DFT results

Crystal, System, Functional, Remark, Result
bare In0.5Ga0.5As(110), "Si atom (in H2ISi; bonded to 2 H and I, and to As of the surface) of reacted SiH2I2 (split into H2ISi (on As) and I (on In)), coverage 0.69 per nm²", HSE06 ΔSCF on r2SCAN+rVV10 geometries, not checked against measurements; the alloy is an ordered stand-in; other products may be lower, Si 2p3/2 binding energy shift with respect to Si bound to 2 H and 2 I atoms in gaseous SiH₂I₂ -2.03 eV
adsorbate-free Ta (110) facet, "Si atom (in C6H18N3Si; bonded to 3 N, and to Ta of the surface) of reacted SiH(NMe2)3 (split into C6H18N3Si (on Ta) and H (on Ta)), adsorption density 0.81 nm⁻²", r2SCAN ΔSCF on r2SCAN+rVV10 geometries, not checked against measurements; other products may be lower, "core-level Si 2p3/2 binding-energy shift (relative to Si bonded to H and 3 N in gaseous SiH(NMe2)3, after adding the adsorbate-free surface's work function) -0.61 eV; initial-state part of the Si 2p3/2 shift (relative to Si bonded to H and 3 N in gaseous SiH(NMe2)3, after adding the adsorbate-free surface's work function) 2.14 eV; final-state (screening) part of the Si 2p3/2 shift (relative to Si bonded to H and 3 N in gaseous SiH(NMe2)3, after adding the adsorbate-free surface's work function) -2.75 eV"
bare Cu(111), "Si atom (bonded to 3 N and C) of intact adsorbed SiMe(NMe2)3, coverage 1.14 per nm²", RPBE ΔSCF on r2SCAN+rVV10 geometries, not checked against measurements; the hole is probably overscreened in this small cell, "core-level Si 2p3/2 binding-energy shift (relative to Si bonded to 3 N and C in gaseous SiMe(NMe2)3, after adding the adsorbate-free surface's work function) 0.70 eV"
"HfO₂ (amorphous, 6.7 surface F per nm²)", "Si atom (bonded to 2 N and 2 C) of intact adsorbed SiMe2(NMe2)2, adsorption density 0.84 nm⁻²", HSE06 ΔSCF on r2SCAN+rVV10 geometries, "not checked against measurements; one small patch, and a learned potential made the glass; the surface is metastable, as it has a lower form", Si 2p3/2 core-level shift relative to Si bonded to 2 N and 2 C in gas-phase SiMe2(NMe2)2 1.60 eV
adsorbate-free Rh (111) facet, "Si atom (in a molecule with no bond to the surface; bonded to 3 H and N) of intact adsorbed SiH3(NiPr2), adsorption density 1.01 nm⁻²", PBEsol ΔSCF on r2SCAN+rVV10 geometries, "not checked against measurements; at best metastable, as a reacted form is lower; the hole is probably overscreened in this small cell; a charge-transfer final state, so the main line may lie higher", vacuum-referenced Si 2p3/2 BE shift (adsorbate-free substrate's work function added) from the gas-phase SiH₃(NiPr₂) value for Si with bonds to 3 H and N -0.24 eV
hydroxylated α-Al₂O₃(0001) substrate with 5.1 × 10¹⁴ terminal and 5.1 × 10¹⁴ bridging OH groups per cm², "Si atom (in C4H13N2Si; bonded to H and 2 N, and to O of the surface) of the adsorbed product of the step O-H* + SiH(NMe2)3 → O-SiH(NMe2)2* + HNMe2, adsorption density 0.73 nm⁻²", PBEsol ΔSCF on r2SCAN+rVV10 geometries, not checked against measurements; the product may have lower forms, core-level Si 2p3/2 binding-energy shift relative to Si bonded to H and 3 N in gaseous SiH(NMe2)3 0.33 eV
bare (101) surface of anatase TiO₂, "Si atom (in Cl2HSi; bonded to H and 2 Cl, and to O of the surface) of reacted SiHCl3 (split into Cl2HSi (on O and Ti) and Cl (on Ti)), adsorption density 0.86 nm⁻²", HSE06 ΔSCF on r2SCAN+rVV10 geometries, not checked against measurements; other products may be lower, Si 2p3/2 core-level shift relative to Si bonded to H and 3 Cl in gas-phase SiHCl₃ -1.28 eV
AlN(101̄0) (clean surface), "Si atom (bonded to 2 H and 2 I, and to N of the surface) of intact adsorbed SiH2I2, adsorption density 1.08 nm⁻²", PBEsol ΔSCF on r2SCAN+rVV10 geometries, "not checked against measurements; at best metastable, as a reacted form is lower", Si 2p3/2 binding energy shift with respect to Si bound to 2 H and 2 I atoms in gaseous SiH₂I₂ -1.23 eV
adsorbate-free β-Si₃N₄(0001), "Si atom (in H6NSi3; bonded to 2 H and N, and to N of the surface; Si-N 1.72 Å, Si-surface N 1.69 Å) of reacted trisilylamine (split into H6NSi3 (on N and Si) and 3 × H (on Si)), adsorption density 0.67 nm⁻²", r2SCAN ΔSCF on r2SCAN+rVV10 geometries, "not checked against measurements; the surface is metastable, as it has a lower form; other products may be lower", Si 2p3/2 binding energy shift relative to Si bonded to 3 H and N in gas-phase SiH₃(NSi₂H₆) 0.73 eV; ΔE_IS(Si 2p3/2) vs. Si bonded to 3 H and N in gaseous SiH₃(NSi₂H₆) 2.49 eV; final-state (screening) contribution to the Si 2p3/2 core-level shift relative to Si bonded to 3 H and N in gaseous SiH₃(NSi₂H₆) -1.76 eV
GaAs(110) (clean surface), "Si atom (bonded to N and 3 C; one of 2 alike) of intact adsorbed SiMe3(NHSiMe3), adsorption density 0.74 nm⁻²", r2SCAN ΔSCF on r2SCAN+rVV10 geometries, not checked against measurements, Si 2p3/2 BE shift relative to Si bonded to N and 3 C in gaseous SiMe3(NHSiMe3) 0.30 eV; initial-state part of the Si 2p3/2 shift (relative to Si bonded to N and 3 C in gaseous SiMe3(NHSiMe3)) 1.75 eV; final-state (screening) part of the Si 2p3/2 shift (relative to Si bonded to N and 3 C in gaseous SiMe3(NHSiMe3)) -1.45 eV
(101)-oriented α-cristobalite SiO₂ with a single-silanol surface concentration of 4.9 × 10¹⁴ cm⁻², "Si atom (in a molecule with no bond to the surface; bonded to 3 O and C) of intact adsorbed SiMe(OMe)3, adsorption density 0.61 nm⁻²", HSE06 ΔSCF on r2SCAN+rVV10 geometries, not checked against measurements, core-level Si 2p3/2 binding-energy shift (relative to Si bonded to 3 O and C in gaseous SiMe(OMe)3) 0.95 eV
MgO(100) (clean surface), "Si atom (in Cl3Si; bonded to 3 Cl, and to O of the surface) of the adsorbed product of the step Si2Cl6 → SiCl3* + SiCl3* (SiCl3 = trichlorosilyl), adsorption density 0.71 nm⁻²", r2SCAN ΔSCF on r2SCAN+rVV10 geometries, not checked against measurements; the product may have lower forms, Si 2p3/2 core-level shift with respect to Si bound to 3 Cl and another Si in gaseous Si₂Cl₆ -0.94 eV; Si 2p3/2 BE shift due to initial-state effects (ref. Si bound to 3 Cl and Si in Si₂Cl₆ vapour) -0.32 eV; Si 2p3/2 BE shift due to final-state effects (ref. Si bound to 3 Cl and Si in Si₂Cl₆ vapour) -0.62 eV